Calculated properties

## Zr2GaSb3 (space group P-4m2)
r2SCAN meta-GGA results
crystallographic density Dx: 7.57 g/cc
decomposition energy ΔEd (compound minus competing phases): -23 meV atom⁻¹
cohesive energy: 4.30 eV per atom
density of states at the Fermi level: 0.32 per eV per atom

## Mg2HfTiO6 (space group Ibca)
r2SCAN+U results
crystallographic density Dx: 5.59 g/cc
decomposition energy ΔEd (compound minus competing phases): 47 meV atom⁻¹

## Y2Co3GaO8 (space group P-1)
r2SCAN meta-GGA results
crystallographic density Dx: 5.37 g/cc
decomposition energy ΔEd (compound minus competing phases): 99 meV atom⁻¹
cohesive energy: 5.70 eV per atom

## Ni3In2Sb (space group Immm)
DFT-LDA results
crystallographic density Dx: 9.06 g/cc
decomposition energy ΔEd (compound minus competing phases): 50 meV atom⁻¹
density of states at the Fermi level: 0.65 per eV per atom